formula	symmetry	case	theory	remark	result
BaCdF4	Cmc21	-	r2SCAN	-	calculated VBM–CBM gap 4.61 eV
Hf2Ge	I4/mcm	(001) plane strained biaxially by -1%	r2SCAN	-	perpendicular strain ε⊥ along the (001) normal 0.521 %
Ba2LuO3Cl	P4/nmm	-	MACE-MPA-0 (machine-learned potential)	without LO-TO splitting	highest-frequency Γ mode without LO–TO splitting 554 cm⁻¹
In2SnSe	I-42d	-	r2SCAN	without LO-TO splitting	highest-frequency Γ mode without LO–TO splitting 195 cm⁻¹
Rb2PdF6	P-3m1	-	DD-r2SCANH	-	calculated min. direct gap 7.456 eV
ZnCo3Ge2	P6/mmm	-	PBEsol	-	density of states within about 0.2 eV of the Fermi energy 0.864 states/eV per atom; degree of spin polarisation around EF -51.09 %; VRH shear modulus G 81.15 GPa; VRH Young's modulus 209.7 GPa; elastic stiffness constant C11 261.8 GPa; elastic stiffness constant C12 129.2 GPa
CaYCu4	F-43m	-	r2SCAN	-	density of states within about 0.2 eV of the Fermi energy 0.542 states/eV per atom
SrLa2Ga3	P4/mmm	-	vdW-DF3-opt1	-	density of states within about 0.2 eV of the Fermi energy 0.697 states/eV per atom
CsRb3TeHI	Imm2	-	PBEsol+D3(BJ)	-	me* 0.40 m0
HfNb2	Cmmm	-	HSE06	-	density of states within about 0.2 eV of the Fermi energy 0.895 states/eV per atom
CdCuSb2	Amm2	-	PET-OMat-S (machine-learned potential)	without LO-TO splitting	highest-frequency Γ mode without LO–TO splitting 166 cm⁻¹
CdBe5S5Se	P3m1	-	r2SCAN	without LO-TO splitting	highest-frequency Γ mode without LO–TO splitting 647 cm⁻¹
Hf2ZrSSe5	Cm	(001) plane strained biaxially by +2%	r2SCAN+D3(BJ)	-	calculated VBM–CBM gap 0.87 eV
Ti3Sn	Pm-3m	uniaxially strained by +1% along [111]	r2SCAN	doubtful	average Fermi velocity 1.881 10⁵ m/s
AuSbS2	Pnma	-	optB88-vdW	-	reciprocal of the direction-averaged inverse hole effective mass 0.958 m0
LaPt2Ge2	I4/mmm	-	HSE12	-	cell volume per atom 19.5 Å³/atom
Rh3CuNi4	P4/mmm	same cell size and shape as Rh3CuAl4	SCAN	-	total magnetic moment per atom 0.87 Bohr magnetons per atom
Ba4SSe3	P4/mmm	-	TM	-	calculated VBM–CBM gap 1.95 eV
Ag2Rh3Zn	P4/mmm	on the lattice of Ag2Cu3Zn	r2SCAN	-	mean nearest-neighbor separation 2.612 angstrom; average nearest-neighbor distance at the 12-coordinate Rh site 2.697 angstrom
Lu2BiPO6	R3m	-	PBEsol	-	lowest optical phonon frequency at Γ (imaginary shown as negative) 48.01 cm⁻¹; mean electronic dielectric constant ε∞ 3.902; polarization-averaged long-wavelength refractive index 1.975; optical anisotropy Δn (ne − no) -0.034
NbMoSe3Te	P3m1	-	vdW-DF-cx	-	density of states within about 0.2 eV of the Fermi energy 0.654 states/eV per atom; highest spin magnetic moment among all atomic sites 0.005 μ_B
SrLa2Al2	Cmmm	-	PBEsol	without LO-TO splitting	highest-frequency Γ mode without LO–TO splitting 333 cm⁻¹
TaW3Nb2	Cmm2	-	HISS	-	cell volume per atom 16.7 Å³/atom
InGa3P2Sb2	C2	-	revPBE0	-	calculated min. direct gap 1.807 eV
Zr8TaW	P-1	-	PET-OMat-S (machine-learned potential)	-	cell volume per atom 21.9 Å³/atom
Y3Ru2Cd	P4/mmm	-	HSE06	doubtful: it includes the strain energy of another functional's geometry	formation energy -0.47 eV atom⁻¹
BaCaV2Ni2Sb4	C222	-	mBEEF	-	density of states within about 0.4 eV of the Fermi energy 0.545 states/eV per atom; degree of spin polarisation around EF 8.96 %; highest spin magnetic moment among all atomic sites 2.210 μ_B
CoPdAgIn	Pmmm	+4.5% shear strain between [001] and [010]	v2-sregTM	-	total magnetic moment per atom 0.40 Bohr magnetons per atom
ScSb3SeTe5	R3m	-	r2SCAN+D3(BJ)	-	cell volume per atom 30.9 Å³/atom
zircon-type bismuth vanadate	-	+2.25% (001) biaxial strain, out-of-plane dimension fixed	HSE06	-	calculated VBM–CBM gap 4.14 eV
CdZrN2	R-3m	-	PBEsol	doubtful	reciprocal of the direction-averaged inverse hole effective mass 0.602 m0
Nb4S3Se5	P3m1	-	HISS	-	density of states within about 0.4 eV of the Fermi energy 0.602 states/eV per atom